According to optB88-vdW//r2SCAN+rVV10, the reaction HfCp(NMe2)3 → Hf(C5H5)(NMe2)2* + NMe2* (HfCp(NMe2)3 = (cyclopentadienyl)tris(dimethylamido)hafnium) at a full inhibitor layer of ethanol (bound by EtOH → C2H5O* + ½ H2; 5.7 per nm²) on bare Ru(0001) (1.57 nm² cell) (remark: not checked against measurements; an unconfirmed saddle; includes a rearrangement of the surface; the inhibitors move aside, over an unknown barrier) has a TS energy relative to separated reactants of 1.00 eV, an energy barrier with respect to the adsorbed state of 1.82 eV and a shift of the transition-state energy by the inhibitor, inhibited less uninhibited surface, each at its best site of 2.70 eV.